According to r2SCAN, Cs2PaF7 (#15) has a number of electrons in occupied 2p states per F atom of 5.5 and a mean energy of the filled fluorine 2p states measured from the valence band edge of -1.31 eV.